Simulation summary

Within rev-vdW-DF2, the surface reaction TiF4* + AlCl2* → AlCl2F* + TiF3* on the Al-terminated γ-TiAl(110) surface (remark: this method puts whole depositions too far uphill) is found to have a ΔE of reaction with adsorbates at infinite separation of 0.47 eV.
the aqueous conversion of [Sb(SO4)(OH)(H2O)3] (square pyramidal, singlet, ligand bound by 1 sulfuryl O) to [Sb(HSO4)(OH)2(H2O)] (seesaw, singlet, ligand bound by 1 sulfuryl O, protonated at sulfuryl O) (balanced by liquid water; ligand, in any protonation state: sulfate) was studied in ωB97M-V/SMD//B3LYP-D4 with 12 explicit outer waters and a learned potential's vibrations (remark: not checked against measurements; unsure by about 10 kJ/mol), where its standard free energy change ΔG° at 25 °C equals 16.0 kJ/mol.